Calculated properties

Crystal, Symmetry, Method, Distance to the next valence band [eV]
Na2PtRh2O6, C2/m, r2SCAN, 0.14